{"compound": "Co3PtSiGe", "space_group": "Pm, No. 6", "method": "SevenNet-0 (machine-learned potential)", "Hill shear modulus [GPa]": 34.23, "E_Hill [GPa]": 96.71}
{"compound": "MnFePdNi5", "space_group": "Amm2, No. 38", "system": "+3% biaxial strain in (001), no Poisson relaxation", "method": "DFT-PBE", "average DOS within approximately ±0.2 eV of the Fermi level [states/eV per atom]": 0.735, "spin polarisation near the Fermi level [%]": -50.54, "largest atomic spin magnetic moment [μB]": 3.560, "energy relative to the unstrained structure [meV/atom]": 24.00, "average in-plane stress (tensile positive) [GPa]": 9.915}
{"compound": "Li2NbBiO6", "space_group": "R3", "system": "-3% biaxial strain in the (0001) plane, other dimensions held", "method": "PBE0@PBE", "computed band-gap energy [eV]": 3.70}
{"compound": "Li3N", "space_group": "P6/mmm", "system": "-1% uniaxial strain along [0001]", "method": "BLYP", "energy relative to the unstrained structure [meV/atom]": 0.531, "σ_uniaxial (tensile > 0) [GPa]": -1.455}
{"compound": "TaNbCN", "space_group": "P3m1, No. 156", "system": "ε_biax = +1.2% in the (0001) plane", "method": "PET-MAD-S 1.6 (machine-learned potential)", "energy relative to the unstrained structure [meV/atom]": 5.726, "average in-plane stress (tensile positive) [GPa]": 6.830}
{"compound": "SSi3O8", "space_group": "C2", "method": "DFT-PBE", "E_form [eV/atom]": -2.10}
{"compound": "HfVS4", "space_group": "P-3m1, No. 164", "system": "ε_biax = -3.6% in the (0001) plane", "method": "DFT (LDA)", "remark": "doubtful", "average DOS within approximately ±0.2 eV of the Fermi level [states/eV per atom]": 0.506, "largest atomic spin magnetic moment [μB]": 0.308}
{"compound": "antifluorite lithium selenide", "space_group": "Fm-3m, No. 225", "system": "ε_biax = +0.5% in the (110) plane", "method": "DFT-HSE06", "computed direct band gap [eV]": 4.253}
{"compound": "Na2Hg", "space_group": "I4/mcm", "method": "revPBE", "volume per atom [Å^3/atom]": 29.0}
{"compound": "Sc2GaAlS6", "space_group": "R3, No. 146", "method": "B3LYP", "computed band-gap energy [eV]": 2.88}
{"compound": "ordered Hf0.5Zr0.5O2", "space_group": "Cmmm, No. 65", "system": "uniaxially strained by +3% along [001]", "method": "GW (G0W0@PBEsol)", "computed direct band gap [eV]": 5.202}
{"compound": "Co4NiAl5", "space_group": "P4/m, No. 83", "system": "ε_biax = -2.4% in the (001) plane", "method": "TPSS", "magnetization M [μB per atom]": 0.14}
{"compound": "CaCrSi2O7", "space_group": "Cmcm, No. 63", "method": "PBE+U", "a-axis lattice constant [angstrom]": 5.405, "unit-cell parameter b [angstrom]": 14.58, "length of lattice vector c [angstrom]": 7.006}
{"compound": "Zn3SSe2", "space_group": "P3m1, No. 156", "system": "uniaxially strained by +1% along [1-100]", "method": "GW (G0W0@PBE)", "computed band-gap energy [eV]": 2.34}
{"compound": "K2PtC2", "space_group": "P-3m1, No. 164", "method": "CHGNet 0.3.0 (machine-learned potential)", "lowest zone-centre optic mode frequency (negative when imaginary) [cm^-1]": 53.27}
{"compound": "SnPbSTe", "space_group": "R3m, No. 160", "method": "rev-vdW-DF2", "E_form [eV/atom]": -0.25}
{"compound": "Bi2Te2Se", "space_group": "R-3m, No. 166", "system": "ε_biax = -1.5% in the (0001) plane", "method": "PBE+D3(BJ)", "ε_⊥ (normal to the (0001) plane) [%]": 1.671}
{"compound": "RbKRhF6", "space_group": "F-43m", "system": "-0.75% uniaxial strain along [001]", "method": "DFT-PBEsol", "magnetization M [μB per atom]": 0.11}
{"compound": "Hf2TiSiO8", "space_group": "Cmm2", "system": "+1% biaxial strain in the (100) plane", "method": "DFT-PBE", "energy relative to the unstrained structure [meV/atom]": 3.815, "average in-plane stress (tensile positive) [GPa]": 5.527}
{"compound": "TaSbO5", "space_group": "P2/m, No. 10", "method": "DFT-r2SCAN", "E_form [eV/atom]": -2.27}
{"compound": "rock-salt CrN", "space_group": "Fm-3m", "method": "CHGNet 0.3.0 (machine-learned potential)", "remark": "not the ground state", "longitudinal wave speed c_L in a polycrystal [km/s]": 6.040, "transverse wave speed c_T in a polycrystalline solid [km/s]": 2.711, "θ_D from the mean sound velocity [K]": 437.8}
{"compound": "HfRu2NiSi4", "space_group": "Pm, No. 6", "method": "PET-OMat-S (machine-learned potential)", "lowest zone-centre optic mode frequency (negative when imaginary) [cm^-1]": 80.10}
{"compound": "BaCaTi2O6", "space_group": "Cmcm", "method": "MACE-MPA-0 (machine-learned potential)", "E_form [eV/atom]": -3.22}
{"compound": "W2Mo2SSe7", "space_group": "Pm, No. 6", "system": "ε_biax = +1.5% in the (001) plane", "method": "PET-OMat-S+D3(BJ) (machine-learned potential)", "volume per atom [Å^3/atom]": 20.0}